First-principles data

Task: estimate the GFN1-xTB (tight binding) result for Ga4BAs5 (space group I-4m2) (+2% uniaxial strain along [100], other dimensions held).
Answer: E(ε) − E(0) 3.141 meV per atom and axial stress under uniaxial loading (tensile positive) 2.274 GPa

Task: estimate the AM05 result for NiAs-type MgTe (space group P63/mmc) (+1.5% biaxial strain in the (0001) plane).
Answer: E(ε) − E(0) 3.501 meV per atom and ⟨σ∥⟩ (tension positive) 1.427 GPa